Simulation summary

compound, case, theory, drift mobility μa along a at T = 300 K [cm2/V·s], drift mobility along the c axis at 300 K [cm2/V·s]
ZnO, n-type conduction, PBEsol on HSE06 bands, 360, 330